Simulation summary

| Compound | Space group | Functional | net spin moment [μB/atom] |
|---|---|---|---|
| IrCa | Pm-3m, #221 | r²SCAN | 0.00 |
| orthorhombic CoP | - | r²SCAN | 0.14 |